Computed values

Calculations on a surface W atom (bonded to H and 10 W, and to N of the adsorbate; 0.2 Å above the adsorbate-free surface's top heavy atom) beside reacted Ti(NMe2)4 (split into C8H23N4Ti (on W) and H (on W)) on clean W(110) (θ = 0.88 nm⁻²) with r2SCAN ΔSCF on r2SCAN+rVV10 geometries (remark: its lab check passed, but had no case like this; other products may be lower) yield a W 4f7/2 BE (vs. EF, one-point calibration to experiment) of 31.40 eV, a W 4f7/2 chemical shift referenced to the substrate's own W 4f7/2 line of 0.01 eV, a W 4f7/2 BE shift from the substrate line (initial-state part only) of 0.16 eV and a final-state component of the W 4f7/2 CLS (referenced to the substrate line) of -0.15 eV.